Calculated properties

## hafnon (hafnium silicate), Na(i)
r²SCAN results
remark: this charge state isn't settled
distance from the Na atom to its nearest neighbour, O (charge -1): 1.99 Å

## rhombohedral lithium niobate (space group R3c, no. 161), Na(Li)
r²SCAN results
remark: this charge state isn't settled
distance from the Na atom to its nearest neighbour, O (charge +4): 2.12 Å
displacement of the Na atom from the lattice site (charge +4): 0.23 Å
distance from the Na atom to its nearest neighbour, O (charge +3): 2.09 Å
displacement of the Na atom from the lattice site (charge +3): 0.60 Å

## monoclinic zirconia (space group P2_1/c, no. 14), Na(i)
HSE results
distance from the Na atom to its nearest neighbour, O (charge +1): 2.04 Å
distance from the Na atom to its nearest neighbour, O (charge 0): 2.05 Å

## tetragonal barium titanate (space group P4mm, no. 99), Na(i)
r²SCAN results
remark: the perfect host is probably unstable at 0 K
distance from the Na atom to its nearest neighbour, O (charge +1): 2.06 Å

## WO3 (space group P21/c), interstitial Na
HSE results
distance from the Na atom to its nearest neighbour, O (charge +1): 2.34 Å
distance from the Na atom to its nearest neighbour, O (charge 0): 2.34 Å

## inverse spinel zinc orthostannate (space group P4_122, no. 91), Na(i)
DD-RSH-CAM results
distance from the Na atom to its nearest neighbour, O (charge +1): 2.11 Å